DFT results

crystal	space group	system	theory	remark	result
L12 Fe<sub>3</sub>Ni	-	(111) facet, film thickness 4.0 Å	WC	-	theoretical band gap 0.00 eV
tetragonal barium bismuth selenide (Ba<sub>8</sub>Bi<sub>5</sub>Se)	I-4	V<sub>Ba</sub> (q = 0) (9-fold site), supercell of 28 atoms	N12	-	density of states within about 0.4 eV of the Fermi level 0.742 states/eV per atom
orthorhombic intermetallic TiTa<sub>6</sub>W<sub>5</sub>	Immm	(001) facet, film thickness 20.5 Å	EAM (force field)	-	surface energy 2.29 J/m²
tetragonal calcium nickel silicide (CaNiSi<sub>3</sub>)	I4mm	V<sub>Si</sub> (q = 0) (4-fold site), supercell of 25 atoms	v2-sregTM	-	density of states within about 0.4 eV of the Fermi level 0.329 states/eV per atom
cubic intermetallic HfIrCu<sub>4</sub>	F-43m	H<sub>i</sub> (q = 0), 24-atom simulation cell, with respect to the elemental phases	r2SCAN	-	defect formation energy 0.01 eV
EuAgSeF	-	(101) thin film, around 11 angstroms thick, outermost selenium swapped out for sulfur	HSE12s	-	largest spin moment on one atom 6.901 μB
double perovskite LiLa<sub>2</sub>MoO<sub>6</sub>	-	V<sub>O</sub> (q = 0) (site 3 of 3), supercell of 40 atoms	PBEsol	-	net spin moment of the cell 6 μB
cubic intermetallic GdAgCu<sub>4</sub>	F-43m	Au<sub>Cu</sub>, 1/16 substitution	PBEsol	-	substitution energy -0.52 eV
trigonal W<sub>3</sub>VS<sub>5</sub>Se<sub>3</sub>	P3m1	v<sub>S</sub> (q = 0) (site 5 of 5), supercell of 36 atoms	r²SCAN+D3(BJ)	-	density of states within about 0.4 eV of the Fermi level 0.122 states/eV per atom; spin polarisation near the Fermi level -34.56 %; net spin moment of the cell 2.88 μB; largest spin moment on one atom 0.962 μB
tetragonal intermetallic ScZrRuGa	P4mm	(110) facet, film thickness 11.5 Å	PET-OMAD-S (machine-learned potential)	-	surface energy 1.66 J/m²
zirconium fluoride (ZrF<sub>4</sub>)	-	V<sub>F</sub> (q = 0) in a sheet, supercell of 40 atoms	r2SCAN	-	net spin moment of the cell 1 μB; largest spin moment on one atom 0.163 μB
trigonal magnesium mercury zinc selenide (MgHgZnSe<sub>3</sub>)	P3m1	Tl<sub>Hg</sub>, 1/4 substitution	DD-RSH-CAM	doubtful	theoretical widest gap near the Fermi level 0.586 eV; net spin moment of the cell 0.500 μB; largest spin moment on one atom 0.128 μB